Computed values

Crystal & Symmetry & Functional & Result \\
\hline
Mg$_3$Sn$_2$P$_4$Te & P1 & r²SCANh & energy of formation -0.51 eV per atom \\
LiYTi2O6 & R3 & r2SCAN meta-GGA & volume 11.7 Å³ per atom \\